Calculations on a sheet of ZnPS3 (C2/m) (3 layers) with r2SCAN+D3(BJ) yield an electron affinity χ of 3.64 eV.

With PBE, we obtain for a (010)-oriented surface of Cl6Na3Sc (No. 14) (slab thickness = 7.2 Å) an electron affinity χ of 3.37 eV.

Calculations on a sheet of arsenic selenide (No. 14) (2 ML) with PBE+D3(BJ) yield an electron affinity χ of 3.98 eV.

With HSEsol, we obtain for the (0001) surface of 4H-Ge (P63/mmc) (20.0 Å film, hydrogen-capped) an electron affinity χ of 4.08 eV.

With PBE, we obtain for the (11-20) surface of GaAlSb2 (R3m) (8.8 Å film) an electron affinity χ of 3.98 eV.

With RPBE, we obtain for a (010)-oriented surface of GeO4Sn (No. 65) (slab thickness = 13.1 Å) an electron affinity χ of 6.22 eV.

Calculations on a (11-20)-oriented surface of Al2Ga3P5 (No. 160) (slab thickness = 5.8 Å) with HSE06+D3(BJ) yield an electron affinity χ of 4.84 eV.

Calculations on a (100)-oriented surface of BiSbSe3 (No. 62) (slab thickness = 17.4 Å) with PBE yield an electron affinity χ of 4.38 eV.

Calculations on a (001)-oriented surface of α-trititanium pentoxide (slab thickness = 5.0 Å) with PBEsol yield an electron affinity χ of 3.95 eV.

With PBEsol, we obtain for a (11-20)-oriented surface of AlAs3Ga3P (No. 160) (slab thickness = 9.9 Å) an electron affinity χ of 4.41 eV.

With PBE, we obtain for a (001)-oriented surface of strontianite (strontium carbonate) (slab thickness = 4.3 Å) an electron affinity χ of 1.32 eV.

With r2SCAN, we obtain for a (11-20)-oriented surface of S3SeZn4 (No. 156) (slab thickness = 5.7 Å) an electron affinity χ of 3.23 eV.

Calculations on a sheet of Ga2SeS (P3m1) (2 layers) with HSE06@PBE yield an electron affinity χ of 3.46 eV.

Calculations on a (001)-oriented surface of rocksalt scandium nitride (slab thickness = 13.5 Å) with PBE yield an electron affinity χ of 3.56 eV.

With PBEsol, we obtain for a (010) film of ClKO3 (~8 Å thick, outermost O replaced by S) an electron affinity χ of 2.76 eV.

Calculations on a (10-10)-oriented surface of Mg6S3SeTe2 (No. 157) (slab thickness = 19.2 Å) with SCAN yield an electron affinity χ of 3.28 eV.

Calculations on a (110)-oriented surface of BaCl2F2Sr (No. 74) (slab thickness = 4.3 Å) with PBE yield an electron affinity χ of 1.96 eV.

Calculations on a (100)-oriented surface of MgO2Pb (No. 129) (slab thickness = 6.4 Å) with PBEsol+D3(BJ) yield an electron affinity χ of 3.31 eV.

Calculations on a sheet of SSeSn (No. 8) (2 ML) with r2SCAN+D3(BJ) (remark: doubtful) yield an electron affinity χ of 5.31 eV.

With PBEsol, we obtain for the (001) surface of CoS2 (Pa-3) (5.4 Å film) an electron affinity χ of 4.77 eV.

With PBE, we obtain for a (11-20)-oriented surface of Al2NP (No. 160) (slab thickness = 6.9 Å) an electron affinity χ of 3.93 eV.

With PBE+D3(BJ), we obtain for a (010)-oriented surface of Al2AsP (No. 26) (slab thickness = 6.8 Å) an electron affinity χ of 3.82 eV.

Calculations on a sheet of SSeW (No. 160) (2 ML) with SCAN (remark: doubtful) yield an electron affinity χ of 4.68 eV.

Calculations on a (0001)-oriented surface of carbon dioxide (No. 152) (slab thickness = 6.1 Å) with PBE+D3(BJ) yield an electron affinity χ of 4.10 eV.